Computed values

We ran PET-MAD-S 1.6 (machine-learned potential) on monoclinic In3ScBi2N6 (C2, no. 5) and found that its enthalpy of formation is 0.00 eV atom⁻¹.